Calculated properties

La3AlTiS7 (space group #173) / r2SCAN meta-GGA / magnetisation: 0.084 T
Sc3Ni4B4C3 (space group #139) / r2SCAN meta-GGA / absorption of a small sphere in water (400 to 700 nm): 16 μm²/μm³ / absorption of a small sphere in water (700 to 1350 nm): 5.8 μm²/μm³
HfPdAu (space group Cmmm) / r2SCAN meta-GGA / permittivity at 633 nm (ε1): 12 / permittivity at 633 nm (ε2): 8.7
TlIrOCl4 (space group C2/m) / r2SCAN+rVV10 / energy of formation: -0.9 eV/atom
ErPtGe2 (space group Immm) / r2SCAN meta-GGA / states at the Fermi level per eV per atom of its element (Er 5d): 0.37 / states at the Fermi level per eV per atom of its element (Pt 5d): 0.14 / states at the Fermi level per eV per atom of its element (Ge 4s): 0.029 / states at the Fermi level per eV per atom of its element (Ge 4p): 0.19
LiCaAlSi2 (space group #119) / r2SCAN meta-GGA / nearest neighbours (Si–Si): 2.36 Å / nearest neighbours (Al–Si): 2.56 Å / nearest neighbours (Li–Si): 2.56 Å / nearest neighbours (Ca–Si): 3.19 Å
La2ZrN2S2 (space group I4/mmm) / r2SCAN meta-GGA / bulk modulus: 118 GPa
PaI4F (space group #87) / r2SCAN+rVV10 shifted to the HSE06 gap / computed onset above band gap: 0.20 eV / onset of direct absorption at 10 per μm: 2.72 eV / direct absorption at 589 nm: 0.00 per μm / efficiency of an ideal solar cell 0.5 μm thick by direct absorption: 10.3 %
MgZnTeSe (space group #160) / r2SCAN with spin–orbit coupling / valence spin splitting: 0.00 meV / conduction spin splitting: 0.00 meV / conduction spin splitting coefficient α: 0.07 eV Å
Hf2TaSe6 (space group C2/m) / r2SCAN+rVV10 / plasma frequency: 2.69 eV / rms Fermi velocity: 4.75 ×10⁵ m/s / resistivity times mean free path: 34.1 ×10⁻¹⁶ Ω m² / lowest plasma frequency: 0.96 eV / highest plasma frequency: 3.58 eV / resistivity times mean free path along best axis: 20.8 ×10⁻¹⁶ Ω m²
Zr4GeTe4 (space group #12) / r2SCAN+rVV10 / elastic constant (C46): -11.6 GPa
GdAg2In (space group Fm-3m) / r2SCAN meta-GGA / net moment: 0.0 μB/atom
BaBeSiO4 (space group #8) / r2SCAN meta-GGA / mean Bader charge (Ba): 1.65 e / mean Bader charge (Be): 1.77 e / mean Bader charge (Si): 3.33 e / mean Bader charge (O): -1.69 e
Fr2LaInCl6 (space group #225) / r2SCAN+rVV10 / mean Bader basin volume (Fr): 49.5 Å³ / mean Bader basin volume (La): 20.2 Å³ / mean Bader basin volume (In): 27.4 Å³ / mean Bader basin volume (Cl): 37.9 Å³
Nb3Fe (space group Pm-3n) / r2SCAN meta-GGA / interband ε2 (0.5 eV): 122 / interband ε2 (0.75 eV): 102 / interband ε2 (1 eV): 81 / interband ε2 (1.25 eV): 67 / interband ε2 (1.5 eV): 59 / interband ε2 (2 eV): 31
Ca3Ag5 (space group P-62m) / r2SCAN meta-GGA / states at the Fermi level: 0.34 per eV per atom
Na4MgU3N8 (space group #166) / r2SCAN meta-GGA / mean Bader basin volume (Na): 8.8 Å³ / mean Bader basin volume (Mg): 5.7 Å³ / mean Bader basin volume (U): 15.6 Å³ / mean Bader basin volume (N): 17.3 Å³
CsLiBa2I6 (space group R3) / r2SCAN+rVV10 / volume: 49 Å³/atom
Sc3SeBr7 (space group P3m1) / r2SCAN+rVV10 / electron density of states mass: 6.8 m_e / effective density of conduction states at 300 K: 4.4e+20 per cm³ / distance to the next conduction band: 0.00 eV / hole mass: 1.6 m_e / hole density of states mass: 3.9 m_e / effective density of valence states at 300 K: 1.9e+20 per cm³
Fe3Pd3Pt2 (space group #47) / r2SCAN meta-GGA / resistivity times mean free path along worst axis: 14.5 ×10⁻¹⁶ Ω m² / spin polarisation of current: 61 %
SrCoSi2 (space group #166) / r2SCAN meta-GGA / mean spins with what they induce (Co): 0.87 μB
GaAlS3 (space group #9) / HSE06 hybrid DFT / computed least direct gap: 3.36 eV / computed band gap with spin-orbit coupling: 3.36 eV
MnIn2TiO6 (space group R3) / r2SCAN+U / field gradient Vzz (Mn): 3.24 ×10²¹ V/m² / field gradient's asymmetry (Mn): 0.00 / quadrupole coupling size (Mn): 25.9 MHz / highest NQR line (Mn): 7.76 MHz / field gradient Vzz (Ti): 1.88 ×10²¹ V/m² / field gradient's asymmetry (Ti): 0.00
Bi6SnO12 (space group #148) / r2SCAN meta-GGA / states at Fermi level with spin-orbit coupling: 0.46 per eV per atom